With r2SCAN+rVV10, we obtain for HoRh (100)/rhombohedral GeTe (11-20) a shortest interatomic distance across the interface of 2.38 angstrom and an interface dipole potential of -0.372 eV.
Calculations on Na2O (110)/CaMoO4 (001), lattice match 3 with r2SCAN+rVV10 yield a separation work of 0.829 J/m², a shortest interatomic distance across the interface of 2.16 angstrom and an interface dipole potential of -1.54 eV.
Calculations on hexagonal C (0001)/SnS2 (0001) with r2SCAN+rVV10 yield a shortest interatomic distance across the interface of 3.41 angstrom and an interface dipole potential of -1.04 eV.
With r2SCAN+rVV10, we obtain for CaO (100)/Ca2SiO4 (100) a separation work of 0.988 J/m², a shortest interatomic distance across the interface of 2.20 angstrom and an interface dipole potential of 0.689 eV.